Computed values

* amorphous 3:1:1 indium-gallium-zinc oxide, In atom (bonded to 6 O at 2.09 to 2.54 Å), quenched structure 8, no defects: r²SCAN with semicore states (remark: such values missed their lab check, which had only other elements; a learned potential made the glass; the sign means little, as η is near 1) QCC C_Q for In-115 209 MHz